{"compound": "triclinic Cd7CuAg15SrGe8Se32", "space_group": "P1", "method": "HSEsol", "E_f [eV per atom]": -0.43}